First-principles data

## Mg2SiO4 (I-42d), neutral point defect V_O, 56-atom cell, μi = μi(pure element)
MACE-MPA-0 (machine-learned potential) results
E_f: 6.37 eV

## intermetallic LaAg4Al2 (I4/mmm), (100) surface plane, 10.4 Å thick film
r²SCAN+SOC results
remark: doubtful
density of states N(E) averaged over approximately EF ± 0.2 eV: 0.492 states/eV per atom

## calcium magnesium sulfide Ca2MgS3 (P-3m1)
r2SCAN results
cell length a: 3.913 Å
unit-cell parameter c: 9.588 Å

## intermetallic HfZr5Ru4 (P4/mmm)
optB88-vdW results
remark: doubtful: it includes the strain energy of another functional's geometry
E_form: -0.56 eV atom⁻¹

## CrMn2Ni (P4/mmm), V substituting for Cr, 1 in 8
PBEsol results
remark: doubtful
cell length a: 2.893 Å
unit-cell parameter c: 5.452 Å
mean dopant-site bond length (CN = 14): 2.622 Å
relative change in mean atomic volume: 0.547 %

## yttrium palladium germanide YPdGe2 (P2_1/m), point defect Zr_Y, site fraction 1/8
N12 results
density of states N(E) averaged over approximately EF ± 0.4 eV: 0.384 states/eV per atom

## alpha-Na2UO4, point defect N_O (5-fold site), N doping level: 12.5%
PBEsol results
calculated energy of the lowest unoccupied state relative to the highest occupied state: 0.000 eV

## Ni2GeO4 (Fd-3m), Al substituting for Ni, 1 in 8
r2SCAN results
calculated widest band gap in the vicinity of the Fermi level: 1.839 eV
calculated energy of the lowest unoccupied state relative to the highest occupied state: 0.000 eV